According to GGA-PBE, a neutral Nb monovacancy (V(Nb)) (site 2 of 2) in monoclinic Nb2YLaO8 (C2) (periodic cell with 24 atoms) has a net spin moment of the cell of 1 μB and a largest spin moment on one atom of 0.340 μB.
At the GGA-PBE level, a (100) slab of WGeSi (approximately 8 Å thick) shows a density of states within about 0.2 eV of the Fermi level of 0.543 states/eV per atom.
According to vdW-DF-cx, monoclinic GaCsSe3(010) (P21/c) (d_slab = 12.8 Å) has an electron affinity of 2.1 eV.
At the PBE+D3(BJ) level, Sn substituting for Ga (site 3 of 3) in Ga3AlO6 (Cm) (1 in 9) (remark: doubtful) shows a net spin moment of the cell of 0.229 μB and a largest spin moment on one atom of 0.070 μB.
According to GGA-PBE, a B substitutional on C (B(C)) (next to 4 V and 2 W) in orthorhombic VWC2 (Pmm2) (12.5% B substitution) has a density of states within about 0.4 eV of the Fermi level of 0.715 states/eV per atom, a spin polarisation near the Fermi level of -5.50 %, a net spin moment of the cell of 0.875 μB and a largest spin moment on one atom of 0.126 μB.
At the r2SCAN+D3(BJ) level, a neutral Sb vacancy in BiSbSeTe2 (P-1) (30-atom cell) shows a calculated widest gap near the Fermi level of 0.683 eV and a calculated gap between filled and empty levels of 0.000 eV.
According to revPBE+D3(BJ), a 2D sheet of monoclinic SnGeSSe3 (Cm) (1 monolayer) has a calculated smallest direct gap of 0.553 eV.
At the GGA-PBEsol level, orthorhombic GaAlSc3N5 (Cmcm) shows a calculated band gap of 0.3 eV.